First-principles data

At the PBEsol level, rhombohedral Cs2 Mg1 O6 S2 (R-3m) shows a heat of formation of -1.90 eV per atom.

At the MACE-MPA-0 (machine-learned potential) level, TiBiFe2O6 (R3) (remark: not the ground state) shows a lowest zone-center optical phonon frequency (negative if imaginary) of 103.6 cm-1.